DFT results

Sc4Ir2CuAgAl8 (space group Cm, monoclinic) / SevenNet-l3i5 (machine-learned potential) / formation energy per atom -0.67 eV per atom
Sr2PtZn7 (space group C222, orthorhombic), Au_Zn (site 4 of 5), 1 in 21 / MACE-MPA-0 (machine-learned potential) / substitution energy -0.93 eV
Sr3CaSn2O8 (space group Amm2, orthorhombic) / DFT-HSE06 / calculated density 5.440 g/cm3 / mean NN distance 2.124 Å / unit cell dimension a 5.723 Å / b 5.723 Å / c-axis length 12.46 Å / mean nearest-neighbour distance of Sr 2.363 Å
ScIr2In (space group P4/mmm, tetragonal), Pd_Ir, 1 in 16 / DFT-HSE06 / substitution energy -0.25 eV
GaAl2P2As (space group Cm), neutral Cu interstitial, 36-atom cell, from the pure elements / DFT-r2SCAN (remark: doubtful) / defect formation enthalpy ΔHf 2.21 eV
TaCo4Al5 (space group P4/mmm), (110) surface, 8.0 Å film / DFT-HSE06 / computed E_gap 0.00 eV
ZnGaNO (space group Pca2_1, orthorhombic), P_N, 1 in 8 / DFT-HSE06 / substitution energy 1.55 eV
Cu2ZrF8(101) surface (space group I422, tetragonal), 4.7 Å film / DFT-HSE06 / electron affinity χ 4.66 eV
KLaGeSe4 (space group P2_1, monoclinic), neutral Ge_Se (site 1 of 4), 28-atom cell / r2SCAN0 / computed largest energy gap near the Fermi level 2.397 eV / computed HOMO-LUMO energy gap ΔEHL 2.397 eV / total spin magnetic moment of the cell 2 μB / maximum local spin moment 0.576 μB
La2YIrO7 (space group Ama2) / DFT-HSE06 / total magnetic moment per atom 0.18 μ_B/atom
Pb6S2Se3Te (space group Pm), Ge substituting for Pb (site 5 of 6), 1 in 12 / SevenNet-l3i5 (machine-learned potential) / substitution energy 0.82 eV
FeGa4Al (space group I4/mcm, tetragonal), Ge_Al, 1 in 4 / TASK / density of states N(E) averaged over approximately EF ± 0.4 eV 0.368 states/eV per atom / spin polarisation in the vicinity of the Fermi level -46.15 % / total spin magnetic moment of the cell 5.769 μB / maximum local spin moment 1.892 μB
Sc2SbTe(11-20) surface (space group P6_3/mmc, hexagonal), 8.2 Å film / HSE12s / work function 3.85 eV
Fe2TlS2 (space group I4/mmm, tetragonal), Mn_Fe, 1 in 10 / DFT-r2SCAN / substitution energy -0.23 eV
NbRhAl2 (space group P4/mmm, tetragonal) / OFR2 / density of states N(E) averaged over approximately EF ± 0.2 eV 0.384 states/eV per atom / mean carrier speed at the Fermi energy 4.824 10⁵ m/s
Pd3Ni7(100) surface (space group C2/m, monoclinic), 12.7 Å film / DFT-r2SCAN / work function 4.38 eV